Calculated properties

BaAgBi (P63/mmc) | r2SCAN+rVV10 | ε″ (interband, 3 eV): 9.9 | ε″ (interband, 5 eV): 5.7
Pa$_{2}$Y$_{5}$O$_{12}$ (C2/m) | DFT-r2SCAN | b-axis hole mass m$_{h}$,b: 4.5 m_e | hole effective mass at 5° from the a* axis: 23 m_e
CeCsCl$_{4}$ (Cmcm) | r2SCAN+U | number of 5p electrons per cesium atom in filled states: 6.0 | Cs 5p-band center vs. VBM (occupied states): -7.56 eV | number of 5d electrons per cerium atom in filled states: 1.5 | number of 4f electrons per cerium atom in filled states: 1.2 | Ce 4f-band center vs. VBM (occupied states): -0.19 eV | number of 3p electrons per chlorine atom in filled states: 5.5
AuNb$_{4}$C$_{2}$S (P$\bar{6}$m2) | DFT-r2SCAN | L* (CIELAB colour): 78 | a* (CIELAB colour): 2 | b* value: 4 | C* value in CIELAB color space: 5